{"compound": "reactant-side complex (gas-phase protolysis, Sn(NH₂)Cl + NH₃ → Sn(NH₂)₂ + HCl)", "system": "in the singlet electronic state", "method": "ωB97X-D3(BJ)", "scissile Sn–Cl bond distance [Å]": 2.43, "Mayer bond order of the Sn–Cl bond broken in the reaction": 0.82, "scissile H–N bond distance [Å]": 1.02, "Mayer bond order of the H–N bond broken in the reaction": 0.96, "r(Sn–N) for the bond made in the reaction [Å]": 2.38, "Mayer bond index of the Sn-N bond that the reaction creates": 0.34}